Al2NP in R3m, (11-20) surface, 5.2 Å film; rSCAN (remark: doubtful: it includes the strain energy of another functional's geometry); surface energy γ: 0.87 J/m^2
(001)-oriented cubic CrTe surface in Fm-3m, No. 225, 11.4 Å film; SevenNet-l3i5 (machine-learned potential); surface energy γ: 0.29 J/m^2
(001)-oriented epsilon-FeSi surface in P2$_{1}$3, No. 198, 11.2 Å film; PBE (remark: doubtful); surface energy γ: 2.39 J/m^2
(010)-oriented orthorhombic WMoSi$_{4}$ surface in Cmmm, No. 65, 15.6 Å film; PBEsol; surface energy γ: 2.72 J/m^2
(0001)-oriented hexagonal Ge surface in P6$_{3}$/mmc, No. 194, 12.4 Å film; PBEsol (remark: doubtful); surface energy γ: 0.50 J/m^2; vs lab value: Ge (Fd-3m): surface energy = 1.06 J/m² ({111} implied)
(010)-oriented monoclinic Si$_{2}$CGe surface in Cm, No. 8, 5.1 Å film; PET-OMat-S (machine-learned potential); surface energy γ: 1.14 J/m^2
(101)-oriented tetragonal LaRu$_{2}$P$_{2}$ surface in I4/mmm, No. 139, 3.8 Å film; PBEsol; surface energy γ: 1.79 J/m^2
(010)-oriented orthorhombic TiNbGe$_{4}$ surface in Amm2, No. 38, 3.7 Å film; r2SCAN (remark: doubtful: it includes the strain energy of another functional's geometry); surface energy γ: 1.56 J/m^2
(110)-oriented B2 ScAg surface in Pm-3m, No. 221, 4.8 Å film; PW91 (remark: doubtful: it includes the strain energy of another functional's geometry); surface energy γ: 1.11 J/m^2
wurtzite MgTe in P63mc, (10-10) surface, 12.0 Å film; PBEsol (remark: doubtful: it includes the strain energy of another functional's geometry); surface energy γ: 0.37 J/m^2
(11-20)-oriented rhombohedral CdZnO$_{2}$ surface in R3m, No. 160, 6.9 Å film; SCAN (remark: doubtful: it includes the strain energy of another functional's geometry); surface energy γ: 0.85 J/m^2
(100)-oriented MnP-type NiSi surface, 10.4 Å film; PBE; surface energy γ: 2.09 J/m^2